{"compound": "ordered In₀.₅Al₀.₅P", "space_group": "No. 115", "system": "biaxial ε_∥ = -0.5%, (001) plane", "method": "DFT-PBE", "strain energy E_s [meV/atom]": 0.396, "avg. in-plane stress (+ = tension) [GPa]": -0.529}
{"compound": "Al₂ZrO₅", "space_group": "No. 63", "system": "+3.38% [100]/[001] shear strain", "method": "MACE-MPA-0 (machine-learned potential)", "strain energy E_s [meV/atom]": 4.195, "τ [GPa]": 3.431}
{"compound": "TaNbO₅", "space_group": "No. 6", "system": "uniaxially strained by -2.25% along [100]", "method": "DFT-PBEsol", "strain energy E_s [meV/atom]": 5.222, "axial stress under uniaxial loading (tensile positive) [GPa]": -5.285}
{"compound": "paraelectric LiNbO₃", "space_group": "No. 167", "system": "biaxial ε_∥ = +1.5%, (0001) plane", "method": "DFT-PBEsol", "strain energy E_s [meV/atom]": 3.957, "avg. in-plane stress (+ = tension) [GPa]": 3.888}
{"compound": "HfZrNb2O8", "space_group": "Amm2", "system": "-1% biaxial strain in the (001) plane", "method": "DFT-r2SCAN", "strain energy E_s [meV/atom]": 4.378, "avg. in-plane stress (+ = tension) [GPa]": -6.295}
{"compound": "BaSr₂Sn₃O₉", "space_group": "No. 123", "system": "biaxial ε_∥ = +3%, (001) plane", "method": "MACE-MPA-0 (machine-learned potential)", "strain energy E_s [meV/atom]": 21.33, "avg. in-plane stress (+ = tension) [GPa]": 7.547}
{"compound": "Cs₃BrI₂", "space_group": "No. 139", "system": "biaxial ε_∥ = -2.25%, (001) plane", "method": "DFT-PBEsol", "strain energy E_s [meV/atom]": 5.357, "avg. in-plane stress (+ = tension) [GPa]": -0.753}
{"compound": "Li₂CdSiSe₄", "space_group": "No. 82", "system": "biaxial ε_∥ = +2.4%, (001) plane", "method": "PET-OMat-S (machine-learned potential)", "strain energy E_s [meV/atom]": 3.196, "avg. in-plane stress (+ = tension) [GPa]": 0.817}
{"compound": "ordered Hf₀.₅Ti₀.₅SSe", "system": "ultrathin sheet, uniaxial strain of +1.5% parallel to the shortest primitive vector", "method": "DFT-PBEsol", "strain energy E_s [meV/atom]": 1.542, "uniaxial stress (tension positive) [N/m]": 1.025}
{"compound": "Sr₂SnTiO₆", "space_group": "No. 87", "system": "biaxial ε_∥ = -1.5%, (100) plane", "method": "rigid-ion Morse (force field)", "remark": "doubtful", "strain energy E_s [meV/atom]": 6.045, "avg. in-plane stress (+ = tension) [GPa]": -5.187}
{"compound": "ordered W₀.₂₅Mo₀.₇₅", "space_group": "No. 10", "system": "uniaxially strained by -1.2% along [001]", "method": "SevenNet-l3i5 (machine-learned potential)", "strain energy E_s [meV/atom]": 1.159, "axial stress under uniaxial loading (tensile positive) [GPa]": -1.907}
{"compound": "Ca₂Y₂CAs₂", "space_group": "No. 187", "system": "+1.5% [0001]/[11̄00] shear strain", "method": "DFT-PBEsol", "strain energy E_s [meV/atom]": 0.523, "τ [GPa]": 0.439}
{"compound": "TaWMo", "space_group": "No. 42", "system": "biaxially strained by +1.6% in the (001) plane, cell otherwise fixed", "method": "EAM (force field)", "strain energy E_s [meV/atom]": 14.66, "avg. in-plane stress (+ = tension) [GPa]": 8.583}
{"compound": "SrCaVO₄", "space_group": "No. 107", "system": "uniaxially strained by -0.8% along [001]", "method": "SevenNet-0 (machine-learned potential)", "strain energy E_s [meV/atom]": 0.294, "axial stress under uniaxial loading (tensile positive) [GPa]": -0.810}
{"compound": "2H-SiC", "system": "biaxially strained by +3% in the (0001) plane, cell otherwise fixed", "method": "PET-OMAD-S (machine-learned potential)", "strain energy E_s [meV/atom]": 33.06, "avg. in-plane stress (+ = tension) [GPa]": 15.93}
{"compound": "SrCu2O2", "space_group": "I41/amd", "system": "+3% biaxial strain in the (001) plane, other dimensions held", "method": "rigid-ion Morse (force field)", "remark": "doubtful: it relaxed to a cell whose proportions differ from the given one's by over 8%", "strain energy E_s [meV/atom]": 8.233, "avg. in-plane stress (+ = tension) [GPa]": 2.962}
{"compound": "Al", "space_group": "Fm-3m", "system": "+2% biaxial strain in the (001) plane, other dimensions held", "method": "MEAM (force field)", "strain energy E_s [meV/atom]": 6.577, "avg. in-plane stress (+ = tension) [GPa]": 3.042}
{"compound": "wurtzite InAs", "space_group": "No. 186", "system": "biaxial ε_∥ = -1.5%, (0001) plane", "method": "DFT (LDA)", "strain energy E_s [meV/atom]": 5.195, "avg. in-plane stress (+ = tension) [GPa]": -1.985}
{"compound": "ordered Ba₀.₅Sr₀.₅TiO₃", "space_group": "No. 99", "system": "biaxial ε_∥ = +1.5%, (001) plane", "method": "rigid-ion Morse (force field)", "remark": "doubtful", "strain energy E_s [meV/atom]": 3.935, "avg. in-plane stress (+ = tension) [GPa]": 3.266}
{"compound": "LaLuO₃", "space_group": "No. 156", "system": "+2% [0001] uniaxial strain, lateral dimensions fixed", "method": "DFT-PBEsol", "strain energy E_s [meV/atom]": 2.320, "axial stress under uniaxial loading (tensile positive) [GPa]": 2.928}
{"compound": "BiSbSe₃", "system": "ultrathin sheet, +1% in-plane biaxial strain", "method": "DFT-PBE", "strain energy E_s [meV/atom]": 1.481, "mean in-plane stress (σ_xx + σ_yy)/2 (negative in compression) [N/m]": 0.815}
{"compound": "Ge2BiSbTe5", "space_group": "Cm", "system": "-0.8% biaxial strain in the (001) plane", "method": "PET-MAD-S 1.6 (machine-learned potential)", "strain energy E_s [meV/atom]": 1.085, "avg. in-plane stress (+ = tension) [GPa]": -0.656}
{"compound": "Ga₄Al₂PAs₅", "space_group": "No. 8", "system": "biaxially strained by +3% in the (100) plane, cell otherwise fixed", "method": "PET-OMat-S (machine-learned potential)", "strain energy E_s [meV/atom]": 19.53, "avg. in-plane stress (+ = tension) [GPa]": 4.205}
{"compound": "BaPCl", "space_group": "Cc", "system": "-3% biaxial strain in the (001) plane, other dimensions held", "method": "DFT-PBEsol", "strain energy E_s [meV/atom]": 13.99, "avg. in-plane stress (+ = tension) [GPa]": -2.615}
{"compound": "Ti2CN", "space_group": "P-3m1", "system": "+2.25% uniaxial strain along [0001], other dimensions held", "method": "MACE-MPA-0 (machine-learned potential)", "strain energy E_s [meV/atom]": 7.836, "axial stress under uniaxial loading (tensile positive) [GPa]": 11.08}
{"compound": "SnGe₂", "space_group": "No. 12", "system": "biaxial ε_∥ = +2%, (001) plane", "method": "MACE-MPA-0 (machine-learned potential)", "strain energy E_s [meV/atom]": 4.999, "avg. in-plane stress (+ = tension) [GPa]": 1.443}
{"compound": "ordered MnSe₀.₅Te₀.₅", "space_group": "No. 187", "system": "biaxial ε_∥ = +1.6%, (0001) plane", "method": "PET-OMat-S (machine-learned potential)", "strain energy E_s [meV/atom]": 2.111, "avg. in-plane stress (+ = tension) [GPa]": 0.848}
{"compound": "defect chalcopyrite HgGa₂S₄", "space_group": "No. 82", "system": "+2% [001] uniaxial strain, lateral dimensions fixed", "method": "CHGNet 0.3.0 (machine-learned potential)", "strain energy E_s [meV/atom]": 1.131, "axial stress under uniaxial loading (tensile positive) [GPa]": 0.736}
{"compound": "ordered W₀.₅Mo₀.₅Ru₃", "space_group": "No. 187", "system": "biaxial ε_∥ = +1%, (0001) plane", "method": "PET-OMat-S (machine-learned potential)", "strain energy E_s [meV/atom]": 4.731, "avg. in-plane stress (+ = tension) [GPa]": 5.207}
{"compound": "ordered Sn₀.₂₅Ge₀.₅Si₀.₂₅O₂", "space_group": "No. 12", "system": "biaxial ε_∥ = +1%, (001) plane", "method": "MACE-MPA-0 (machine-learned potential)", "strain energy E_s [meV/atom]": 2.333, "avg. in-plane stress (+ = tension) [GPa]": 3.735}
{"compound": "PtAgCu₃", "space_group": "No. 160", "system": "biaxial ε_∥ = +2.4%, (112̄0) plane", "method": "MACE-MPA-0 (machine-learned potential)", "strain energy E_s [meV/atom]": 11.21, "avg. in-plane stress (+ = tension) [GPa]": 5.142}
{"compound": "A15 Nb₃Au", "system": "uniaxially strained by -3% along [111]", "method": "DFT-r2SCAN", "strain energy E_s [meV/atom]": 6.158, "axial stress under uniaxial loading (tensile positive) [GPa]": -3.987}